First-principles data

trigonal Lu2PH3 (P-3m1)
functional: r2SCAN meta-GGA
formation energy per atom: -1.02 eV per atom

cubic urania (Fm-3m)
functional: r²SCAN+U
net magnetization: 0.00 μB per atom

matlockite-type barium fluorobromide (P4/nmm)
functional: r2SCAN meta-GGA
formation energy per atom: -3.45 eV per atom

cubic Sc4Ti4V3Ir5 (P-43m)
functional: DFT (PBE)
formation energy per atom: -0.57 eV per atom